VOF (Pnma, #62) (temperature: 300) was studied in r²SCAN+U (remark: without scattering by spins), where its lattice thermal conductivity in its best direction at 300 K by the Boltzmann equation in r2SCAN+U equals 36.28 W/(m K), its mean lattice thermal conductivity with one isotope of each element at 300 K by the Boltzmann equation in r2SCAN+U equals 21.79 W/(m K), its lattice thermal conductivity along a at 300 K by the Boltzmann equation in r2SCAN+U equals 14.63 W/(m K), its lattice thermal conductivity along b at 300 K by the Boltzmann equation in r2SCAN+U equals 36.28 W/(m K) and its lattice thermal conductivity along c at 300 K by the Boltzmann equation in r2SCAN+U equals 14.40 W/(m K).

Within HSE06+D3, Sb2TeSe2 (R-3m, #166) is found to have a net magnetic moment of 0.00 μB per atom.

Within r²SCAN+U+rVV10, Pb2CdMn2Se3Br4 (C2/m, #12) is found to have a volume of 26.3 Å³ per atom.

Within Meep, on r²SCAN+rVV10 with the gap of HSE06, Ba3O2Te (Pmmn, #59) is found to have a wire-grid extinction ratio at 193 nm of 37.1 dB and a wire-grid transmittance at 193 nm of 27 %.

Na3SnBi2 (Cmcm, #63) was studied in r2SCAN, where its formation energy equals -0.32 eV per atom.

Within strained cells' stresses (r²SCAN+rVV10), Cu3TaTe4 (P-43m, #215) (temperature: 600, bands: hse06, carriers: electrons, doping: 19) is found to have a longitudinal modulus, as AMSET was given it of 72 GPa.

Mo4TcSiB2 (I4/mcm, #140) was studied in LDA, where its formation energy equals -0.42 eV per atom.

Within r2SCAN, the (1 0 0) facet of BaW6Br3Cl11 (P21, #4) is found to have a surface energy of 0.17 J/m².